Calculated properties

Formula; Symmetry; Case; Functional; Remark; Result; experiment
CsNaLiAs; R3m, no. 160; -; PET-OMAD-S+D3(BJ) (machine-learned potential); -; lowest optical-branch frequency at the BZ center (negative for an imaginary mode) 61.48 1/cm; -
HfMoSn; I4/mmm, no. 139; -; DFT (r2SCAN); -; lowest optical-branch frequency at the BZ center (negative for an imaginary mode) 74.36 1/cm; -
CoPdAs; F-43m, no. 216; at the lattice parameters of RuPdAs; hybrid DFT (HSE06); doubtful: the cells may be in different spin or electronic states, so their differences needn't come from the stated change; lowest optical-branch frequency at the BZ center (negative for an imaginary mode) 170.8 1/cm; -
SnGe3S4; Pm, no. 6; (001) biaxial strain, ε = +2.4%; rVV10; -; lowest optical-branch frequency at the BZ center (negative for an imaginary mode) 42.28 1/cm; -
CuSn5; Cmmm, no. 65; at the lattice parameters of AgSn5; hybrid DFT (HSE06); doubtful: it relaxed to a cell whose proportions differ from the given one's by over 8%; lowest optical-branch frequency at the BZ center (negative for an imaginary mode) -52.37 1/cm; -
MgSc2GeO6; P-3m1, no. 164; (0001) biaxial strain, ε = -0.8%; DFT (PBEsol); -; lowest optical-branch frequency at the BZ center (negative for an imaginary mode) 46.30 1/cm; -
Nb2PtAu; P4/mmm, no. 123; -; DFT (PBEsol); -; "lowest optical-branch frequency at the BZ center (negative for an imaginary mode) 67.33 1/cm; basal-plane ρ_e-ph at room temperature 12.13 μΩ cm; ρ_c (phonon-limited, 300 K) 17.62 μΩ cm; electron-phonon coupling parameter 0.473; mean free path of electrons at room temperature 7.487 nm"; -
PNO2F6; C2/m, no. 12; at 2 GPa; HSE06+D3; -; lowest optical-branch frequency at the BZ center (negative for an imaginary mode) 52.46 1/cm; -
Zr5Pt3; P-4m2, no. 115; -; DFT (r2SCAN); -; lowest optical-branch frequency at the BZ center (negative for an imaginary mode) 72.32 1/cm; -
Ga4Al2BAs7; R3m, no. 160; -; DFT (PBEsol); -; lowest optical-branch frequency at the BZ center (negative for an imaginary mode) 36.01 1/cm; -
Pb4CdS3Se2; I4mm; -; DFT (PBEsol); -; lowest optical-branch frequency at the BZ center (negative for an imaginary mode) 10.82 1/cm; -
SrGa4O7; C2/c, no. 15; uniaxially strained by +1.5% along [010]; r²SCAN+D3(BJ)-ATM; -; "lowest optical-branch frequency at the BZ center (negative for an imaginary mode) 73.65 1/cm; average high-frequency dielectric constant 3.111; direction-averaged n(0) 1.764"; -
Ba2MnTeO6; Fm-3m; -; DFT (r2SCAN); not the ground state; lowest optical-branch frequency at the BZ center (negative for an imaginary mode) 115.9 1/cm; -
LiSnP; P6_3mc, no. 186; -; PET-OMat-S (machine-learned potential); -; lowest optical-branch frequency at the BZ center (negative for an imaginary mode) 72.25 1/cm; -
CaF2-type NiSi2; -; -; rVV10; -; lowest optical-branch frequency at the BZ center (negative for an imaginary mode) 292.3 1/cm; -
ZnAl2O4 spinel; Fd-3m, no. 227; uniaxially strained by -2.25% along [111]; DFT (PBEsol); -; "lowest optical-branch frequency at the BZ center (negative for an imaginary mode) 188.4 1/cm; average high-frequency dielectric constant 3.473; direction-averaged n(0) 1.864; optical birefringence (extraordinary minus ordinary) -0.017"; unstrained ZnAl2O4 (spinel, Fd-3m): refractive index 1.805 (at 589 nm, artificial)
CsNaSe; P4/nmm; on the lattice of RbNaSe; DFT (r2SCAN); -; "lowest optical-branch frequency at the BZ center (negative for an imaginary mode) 54.41 1/cm; average high-frequency dielectric constant 3.854; direction-averaged n(0) 1.963; optical birefringence (extraordinary minus ordinary) 0.002"; -
CoNi2Cu; P4/mmm, no. 123; at the lattice parameters of CoPt2Cu; optPBE-vdW; -; lowest optical-branch frequency at the BZ center (negative for an imaginary mode) 82.23 1/cm; -
Ca2InIO6; R3, no. 146; -; SevenNet-0 (machine-learned potential); -; lowest optical-branch frequency at the BZ center (negative for an imaginary mode) 49.96 1/cm; -
SnSi4Ge2C; Cm, no. 8; (001) biaxial strain, ε = -1.5%; GFN1-xTB (tight binding); -; lowest optical-branch frequency at the BZ center (negative for an imaginary mode) -46.19 1/cm; -
Hf2TiS5Se; Cm, no. 8; -; HSE06+D3(BJ); -; lowest optical-branch frequency at the BZ center (negative for an imaginary mode) 53.07 1/cm; -
VP4; C2/c, no. 15; -; DFT (PBEsol); -; lowest optical-branch frequency at the BZ center (negative for an imaginary mode) 151.6 1/cm; -
Ag4Zn2Si2Se3S5; P1, no. 1; +4.5% [100] uniaxial strain, lateral dimensions fixed; DFT (r2SCAN); -; "lowest optical-branch frequency at the BZ center (negative for an imaginary mode) 33.78 1/cm; average high-frequency dielectric constant 6.137; direction-averaged n(0) 2.477"; -
Ta3MoV2C6; P4mm; -; DFT (PBEsol); -; lowest optical-branch frequency at the BZ center (negative for an imaginary mode) 88.27 1/cm; -
Ca2Pd4SiGeSb2; Amm2, no. 38; at the lattice parameters of Ca2Pd4SiGeAs2; SevenNet-0 (machine-learned potential); -; lowest optical-branch frequency at the BZ center (negative for an imaginary mode) -45.23 1/cm; -
AgAuS2; C2/m; +2% uniaxial strain along [100]; DFT (LDA); -; lowest optical-branch frequency at the BZ center (negative for an imaginary mode) 54.16 1/cm; -
HfZr3Mo4N4; I4mm, no. 107; -; DFT (PBEsol); -; lowest optical-branch frequency at the BZ center (negative for an imaginary mode) 127.6 1/cm; -
Cu3AsSe4; P-43m; at 1.5 GPa; PET-OMat-S (machine-learned potential); -; lowest optical-branch frequency at the BZ center (negative for an imaginary mode) 48.03 1/cm; -
antiperovskite Sc3InN; Pm-3m, no. 221; uniaxially strained by -1% along [111]; hybrid DFT (HSE06); -; lowest optical-branch frequency at the BZ center (negative for an imaginary mode) 155.7 1/cm; -
HfBi2; P4/nmm, no. 129; -; DFT (PBEsol); -; lowest optical-branch frequency at the BZ center (negative for an imaginary mode) 48.18 1/cm; -
AgCuAsO4; I-4, no. 82; -; SevenNet-0 (machine-learned potential); -; lowest optical-branch frequency at the BZ center (negative for an imaginary mode) 20.49 1/cm; -
In2GaN3; P-3m1, no. 164; at 5 GPa; DFT (PBEsol); -; "lowest optical-branch frequency at the BZ center (negative for an imaginary mode) 113.2 1/cm; isotropic average of the lattice thermal conductivity tensor at room temperature 5.964 W/m·K; in-plane (⊥ c) lattice thermal conductivity at room temperature 5.672 W/m·K; c-axis κ_lat at room temperature 6.548 W/m·K; average lattice thermal conductivity of the isotopically pure crystal at room temperature 5.974 W/m·K"; -